Within rev-vdW-DF2, a single Ag-for-Ti substitution 5.1 Å under the mixed Si–Ti termination of TiSi(210) (axes b < c < a) (remark: this method missed its lab check on pure metals) is found to have an Ag-for-Ti substitution energy vs. solid silver and titanium of 3.26 eV.
Within r²SCAN+rVV10 on rescaled rev-vdW-DF2 geometries, W in place of one Si atom 0.5 Å below the Si/Ti-terminated C54-TiSi2(131) surface (axes a < b < c) (remark: the same calculation in rev-vdW-DF2 missed its lab check on pure metals) is found to have a W-for-Si substitution energy vs. solid tungsten and silicon of 1.26 eV and an energy of the impurity at this site relative to the same kind of site 4.6 Å deep (negative means more stable here) of -0.84 eV.
I at one Si site 2.7 Å deep in the Si-terminated hexagonal MoSi$_{2}$(10-11) slab was studied in BEEF-vdW on rescaled rev-vdW-DF2 geometries (remark: the same calculation in rev-vdW-DF2 missed its lab check on pure metals; metastable, as a structure with a displaced host atom lies over 1 eV lower), where its substitutional formation energy E$_{f}$ (μ_I from gaseous HI minus 1/2 H$_{2}$, μ_Si from bulk solid Si) equals 4.14 eV and its energy of the impurity at this site relative to the same kind of site 4.5 Å deep (negative means more stable here) equals -0.57 eV.
Within RPBE on r²SCAN geometries, Nb_Ti in a-Ru$_{50}$Ti$_{50}$ (avg. over sites) (remark: not checked against measurements; a learned potential made the glass; only 1 site gave a value) is found to have a ΔE$_{sub}$, reference: bulk Nb, bulk Ti of 0.56 eV.
Nb_W in a-W$_{39}$Si$_{23}$N$_{38}$ (avg. over sites) was studied in PBEsol on r²SCAN geometries (remark: not checked against measurements; a learned potential made the glass), where its ΔE$_{sub}$, reference: bulk Nb, bulk W equals -1.22 eV.
Zn_Ru in a-Ru$_{46}$W$_{28}$N$_{26}$ (avg. over sites) was studied in PBEsol on r²SCAN geometries (remark: not checked against measurements; a learned potential made the glass; only 2 sites gave a value), where its ΔE$_{sub}$, reference: bulk Zn, bulk Ru equals 0.13 eV.
Mg in place of one Ru atom 3.9 Å below the stepped Ru(10-15) surface was studied in BEEF-vdW on rescaled rev-vdW-DF2 geometries (remark: the same calculation in rev-vdW-DF2 missed its lab check on pure metals), where its Mg-for-Ru substitution energy vs. solid magnesium and ruthenium equals 0.41 eV.
substitutional Ta replacing one N atom at a depth of 4.8 Å beneath the N-terminated ε-TaN(10-11) surface (Ta displaced from the lattice site after relaxation) was studied in r²SCAN+rVV10 on rescaled rev-vdW-DF2 geometries (remark: the same calculation in rev-vdW-DF2 missed its lab check on pure metals; metastable, as a structure with a displaced host atom lies over 1 eV lower), where its substitutional formation energy of Ta on the N site relative to bulk Ta and NH$_{3}$(g) − 3/2 H$_{2}$ equals 10.68 eV.
Within RPBE on rescaled rev-vdW-DF2 geometries, I in place of one Sc atom 2.6 Å below the Sc-terminated ScSi(010) surface (axes c < a < b) (remark: the same calculation in rev-vdW-DF2 missed its lab check on pure metals) is found to have a substitutional formation energy E$_{f}$ (μ_I from gaseous HI minus 1/2 H$_{2}$, μ_Sc from bulk solid Sc) of 4.33 eV.
a single Rh-for-Ti substitution 4.0 Å under the terminating Al plane of Al$_{3}$Ti(110) was studied in rev-vdW-DF2 (remark: this method missed its lab check on pure metals), where its Rh-for-Ti substitution energy vs. solid rhodium and titanium equals -0.48 eV.
Zr in place of one Cu atom in the top plane of the Cu(110) surface was studied in rev-vdW-DF2 (remark: this method missed its lab check on pure metals), where its Zr-for-Cu substitution energy vs. solid zirconium and copper equals 0.35 eV and its energy of the impurity at this site relative to the same kind of site 3.7 Å deep (negative means more stable here) equals -0.09 eV.
Mg in place of one Mo atom 5.2 Å below the Mo(111) surface was studied in r²SCAN+rVV10 on rescaled rev-vdW-DF2 geometries (remark: the same calculation in rev-vdW-DF2 missed its lab check on pure metals), where its Mg-for-Mo substitution energy vs. solid magnesium and molybdenum equals 1.41 eV.
Within r²SCAN+rVV10 on rescaled rev-vdW-DF2 geometries, Sn on one Ti site 0.2 Å below the TiN(100) surface (Sn displaced from the lattice site after relaxation) (remark: the same calculation in rev-vdW-DF2 missed its lab check on pure metals) is found to have a substitution energy E$_{sub}$ (Sn from solid α-Sn, Ti to solid Ti) of 3.44 eV and an energy of the impurity at this site relative to the same kind of site 4.2 Å deep (negative means more stable here) of -3.63 eV.